Computed values

## WMoS2Se2 (C2/m), two-dimensional crystal, 1 layer
rev-vdW-DF2 results
remark: doubtful
conduction band minimum below the vacuum level: 3.6 eV

## Ti6Sn2O (Fm-3m), (111) surface plane, 14.3 Å film
HSE06 hybrid DFT results
calculated band-gap energy: 0.0 eV

## TiNbAl3Pt3 (Pmm2)
GGA-PBEsol results
formation energy from the elements: -0.7 eV per atom

## Co2PdNi2, thin (10-11)-oriented layer, about 9 Å thick (on the ordered crystal's own axes), with Ru for the outermost Pd
GGA-PBEsol results
vacuum work function: 4.9 eV

## YScInN3 (Pmmn), (010) surface plane, 4.7 Å film
HSE06 hybrid DFT results
average nearest-neighbor distance: 2.242 Å
slab thickness d between the centres of the outermost atoms: 2.581 Å
shortest interatomic distance: 2.119 Å

## HfPd3Te7Se (P3m1), nickel substituting for palladium (Ni_Pd) (site 3 of 3), 1 in 9
r²SCAN+rVV10 results
a-axis lattice constant: 3.972 Å
c lattice constant: 22.50 Å
doped-site bond distance d_avg, averaged over the 6 nearest neighbours: 2.578 Å
lattice volume change on a per-atom basis: -0.729 %

## Sr2Zn3O5 (Immm), (010) surface plane, 8.4 Å film
DFT-LDA results
conduction band minimum below the vacuum level: 2.7 eV

## Pt7Ag6 (R-3m)
PET-OMat-S (machine-learned potential) results
minimum optical phonon frequency ω_min at the Γ point (imaginary modes negative): 24.58 cm-1

## YGeS (I4/mmm)
PET-OMat-S (machine-learned potential) results
volume per atom: 21 Å^3/atom

## GaAl4P4As (Cm)
LAK results
remark: doubtful: it includes the strain energy of another functional's geometry
formation energy from the elements: -0.7 eV per atom

## Mn2VCo6Ge3 (Immm)
r2SCAN meta-GGA results
electronic density of states near the Fermi level (within about 0.4 eV): 0.304 states/eV per atom
spin polarization near the Fermi level: 91.74 %
Voigt–Reuss–Hill shear modulus: 103.0 GPa
Hill Young's modulus E_H: 264.7 GPa
largest atomic spin magnetic moment: 3.449 μ_B
formation energy referenced to the Fm-3m phases of MnCo2Ge and VCo2Ge: -19.02 meV/atom

## SrFeO6I (P312)
PBEsol+U results
remark: not the ground state
calculated widest DOS gap near the Fermi level E_F: 1.346 eV
calculated energy of the lowest unoccupied state relative to the highest occupied state: 1.346 eV